{"compound": "ordered In₀.₅Ga₀.₅P", "space_group": "Cm, #8", "method": "r²SCAN", "theoretical energy gap [eV]": 1.3, "lab value": "In0.5Ga0.5P (alloy, F-43m): band gap 1.9 eV (298 K, direct, random alloy (disordered Ga/In))"}
{"compound": "Sr₂MgTeO₆", "space_group": "C2/m, #12", "method": "r²SCAN+D3(BJ)-ATM", "E_form [eV per atom]": -2.6}
{"compound": "BeCdSn₂Bi₄", "space_group": "I4̄, #82", "method": "HSE06", "E_form [eV per atom]": 0.1}
{"compound": "vacancy-ordered double perovskite caesium hexachloroplatinate", "system": "at 3 GPa", "method": "PBEsol", "softest optical mode frequency at q = 0 (negative if unstable) [1/cm]": 61.42, "average lattice thermal conductivity at 300 K [W/m·K]": 1.433, "Tr(κ_L)/3 at 300 K with zero isotopic mass variance [W/m·K]": 1.454}
{"compound": "ordered Hf₀.₅Zr₀.₅O₂", "space_group": "Pc, #7", "system": "+1% biaxial strain in the (001) plane", "method": "r²SCAN", "static k value": 25, "lab value": "Hf0.5Zr0.5O2 (alloy, mixed orthorhombic/tetragonal): static permittivity 61 (298 K, 10 nm ALD film, oxygen-deficient (0.1 s ozone dose), 1 kHz, zero bias, small-signal capacitance)"}
{"compound": "Cs2Sn2Cl5I", "space_group": "Amm2", "system": "-1% biaxial strain in the (001) plane", "method": "PBEsol", "strain energy [meV atom⁻¹]": 1.273, "mean biaxial stress (tension positive) [GPa]": -0.586}
{"compound": "ordered SnSe₀.₅S₀.₂₅Te₀.₂₅", "space_group": "Cmmm, #65", "method": "SevenNet-l3i5 (machine-learned potential)", "remark": "without LO-TO splitting", "top zone-centre optical mode [1/cm]": 149}
{"compound": "InAu₂Sb", "space_group": "R3̄m, #166", "system": "+0.8% uniaxial strain along [1-100]", "method": "PBEsol", "density of electronic states g(E) within roughly 0.2 eV on either side of the Fermi level [states/eV per atom]": 0.435, "mean Fermi speed [10⁵ m/s]": 11.07, "strain energy [meV atom⁻¹]": 0.130, "σ (uniaxial, tension positive) [GPa]": 0.240}
{"compound": "InGa3N4", "space_group": "Pmm2", "system": "at 4 GPa", "method": "r²SCAN", "volume per atom [Å^3/atom]": 12}
{"compound": "Rh₂AgSn", "space_group": "Fm3̄m, #225", "method": "HSE06", "elastic modulus C44 [GPa]": 87.69, "Poisson's ratio from the Hill-averaged bulk and shear moduli": 0.348, "longitudinal sound speed in the polycrystalline material [km s⁻¹]": 4.843, "transverse elastic wave velocity in the polycrystal [km s⁻¹]": 2.339, "Debye characteristic temperature from elastic data [K]": 312.3}
{"compound": "Na2GeTeO6", "space_group": "R-3", "method": "MACE-MPA-0 (machine-learned potential)", "elastic modulus C11 [GPa]": 255.8, "elastic modulus C12 [GPa]": 97.11, "elastic modulus C13 [GPa]": 60.95, "elastic modulus C33 [GPa]": 246.8, "elastic modulus C44 [GPa]": -399.3}
{"compound": "Mn2AuC", "space_group": "C2/m", "method": "r²SCAN+rVV10", "magnetic moment [μ_B/atom]": 1.4}
{"compound": "MgCuSe₂", "space_group": "Cm, #8", "method": "PET-OMat-S (machine-learned potential)", "volume per atom [Å^3/atom]": 24}
{"compound": "Cs₃Br₂Cl", "space_group": "Cmcm, #63", "method": "r²SCAN+D4", "electron band mass [m0]": 0.40}
{"compound": "CoPt₇", "space_group": "Fm3̄m, #225", "method": "PET-OMat-S (machine-learned potential)", "longitudinal sound speed in the polycrystalline material [km s⁻¹]": 3.967, "transverse elastic wave velocity in the polycrystal [km s⁻¹]": 1.798, "Debye characteristic temperature from elastic data [K]": 243.9}
{"compound": "Ta₂GeP", "space_group": "Pc, #7", "method": "HISS+SOC", "theoretical energy gap [eV]": 0.0}
{"compound": "Tl₂HgSiSe₄", "space_group": "I4̄2m, #121", "system": "+3.6% shear strain between [110] and [001]", "method": "SevenNet-0 (machine-learned potential)", "softest optical mode frequency at q = 0 (negative if unstable) [1/cm]": 10.54}
{"compound": "GeSi₁₁", "space_group": "Pmm2, #25", "method": "GFN1-xTB (tight binding)", "volume per atom [Å^3/atom]": 22}
{"compound": "Nb₆C₂ON₃", "space_group": "Cm, #8", "system": "+2.4% biaxial strain in the (001) plane", "method": "MS-PBEl", "density of electronic states g(E) within roughly 0.4 eV on either side of the Fermi level [states/eV per atom]": 0.155}
{"compound": "Hf3TaO", "space_group": "Pm-3m", "method": "r²SCAN", "volume per atom [Å^3/atom]": 17}
{"compound": "Co₃TlAl₂", "space_group": "P4/mmm, #123", "method": "r²SCAN", "density of electronic states g(E) within roughly 0.2 eV on either side of the Fermi level [states/eV per atom]": 0.466}
{"compound": "ZrPt2S5Se", "space_group": "P3m1", "method": "TM", "remark": "doubtful: it includes the strain energy of another functional's geometry", "E_form [eV per atom]": -0.8}
{"compound": "Zn4SSeTe2", "space_group": "I-42m", "method": "PBEsol", "bulk elastic modulus [GPa]": 59}
{"compound": "ordered AlP₀.₅As₀.₂₅Sb₀.₂₅", "space_group": "Pmm2, #25", "system": "at 1 GPa", "method": "r²SCAN", "remark": "without LO-TO splitting", "top zone-centre optical mode [1/cm]": 411}